Computed values

AM05 run on Co5MnP [No. 123] finished: density of states within about 0.2 eV of the Fermi level = 1.116 states/eV per atom, spin polarisation near the Fermi level = 25.44 %, largest spin moment on one atom = 1.326 μB
DFT (PBEsol) run on AgO2Pd [No. 53] finished: density of states within about 0.2 eV of the Fermi level = 0.534 states/eV per atom
mBEEF run on AlMg6Sn [No. 123], lattice parameters set to Mg6GaAl values (remark: doubtful: the k-mesh, or the interpolation on it, may be too coarse) finished: density of states within about 0.2 eV of the Fermi level = 0.402 states/eV per atom
HSE12s run on Ir2ZnZr [No. 123], +1.5% (110) biaxial strain, out-of-plane dimension fixed finished: density of states within about 0.2 eV of the Fermi level = 0.176 states/eV per atom, mean Fermi velocity = 5.483 10⁵ m/s, energy relative to the unstrained cell = 11.20 meV/atom, mean in-plane stress, positive in tension = 7.389 GPa
DFT-LDA run on CaYZn4 [No. 216] finished: density of states within about 0.2 eV of the Fermi level = 0.427 states/eV per atom
DFT-LDA run on AuGa6La [No. 123], (100) biaxial strain, ε = -1% finished: density of states within about 0.2 eV of the Fermi level = 0.270 states/eV per atom
DFT (PBEsol) run on RhZr [No. 62], lattice parameters set to ZrAl values finished: density of states within about 0.2 eV of the Fermi level = 0.678 states/eV per atom
LAK run on TaIr [P4/mmm], +1.5% uniaxial strain along [100], other dimensions held finished: density of states within about 0.2 eV of the Fermi level = 0.728 states/eV per atom, mean Fermi velocity = 6.183 10⁵ m/s, energy relative to the unstrained cell = 4.928 meV/atom, uniaxial stress, positive in tension = 6.274 GPa
r²SCAN-L run on Hf2TiCN2 [I4/mmm] finished: density of states within about 0.2 eV of the Fermi level = 0.273 states/eV per atom
GAM run on CaInZn2 [No. 123] finished: density of states within about 0.2 eV of the Fermi level = 0.542 states/eV per atom, shear modulus (Hill average) = 27.57 GPa, Young's modulus (Hill average) = 66.66 GPa, elastic constant C11 = 65.20 GPa, elastic constant C12 = 16.86 GPa, elastic constant C13 = 31.67 GPa
r2SCAN meta-GGA run on BaTe2Y [No. 166] finished: density of states within about 0.2 eV of the Fermi level = 0.458 states/eV per atom, mean Fermi velocity = 5.711 10⁵ m/s, Drude plasma energy (mean over directions) = 3.762 eV, Drude plasma energy (in the basal plane) = 3.904 eV, Drude plasma energy (along c) = 3.462 eV, resistivity times mean free path, ρλ (mean over directions) = 22.67 10⁻¹⁶ Ω m²
PBEsol+D3(BJ) run on AlBa2Zn3 [No. 8] finished: density of states within about 0.2 eV of the Fermi level = 0.702 states/eV per atom
HSE06 hybrid DFT run on CuGaHf4 [No. 97], lattice parameters set to Ta4CuGa values finished: density of states within about 0.2 eV of the Fermi level = 0.812 states/eV per atom
optB88-vdW run on RuB (ruthenium monoboride) [No. 194] finished: density of states within about 0.2 eV of the Fermi level = 0.256 states/eV per atom, mean Fermi velocity = 6.651 10⁵ m/s
HSEsol run on C54 titanium digermanide finished: density of states within about 0.2 eV of the Fermi level = 0.258 states/eV per atom
HSE06 hybrid DFT run on HfZn [No. 123], lattice parameters set to TiZn values finished: density of states within about 0.2 eV of the Fermi level = 0.579 states/eV per atom, mean Fermi velocity = 5.625 10⁵ m/s